{"compound": "SrVO₃(001)/PbTiO₃(001)/SrRuO₃(001) stack, listed top to bottom, with both electrodes SrO-terminated and tetragonal P4mm PbTiO₃, short-circuited", "system": "17 cation planes thick, ending in TiO2, cubic perovskite SrRuO3 and cubic perovskite SrVO3 strained to fit the film, abrupt single-domain model, polarized away from the top interface, at the interface that the polarization points toward", "method": "r2SCAN+rVV10", "remark": "not checked against measurements", "number of contacts per unit area between film Ti and electrode O atoms [per nm²]": 6.6, "closest Ti(film)···O(electrode) contact [Å]": 1.81, "mean interfacial bond length between film Ti and electrode O [Å]": 1.81, "number of contacts per unit area between film O and electrode Sr atoms [per nm²]": 26.6, "closest O(film)···Sr(electrode) contact [Å]": 2.96, "mean interfacial bond length between film O and electrode Sr [Å]": 2.96}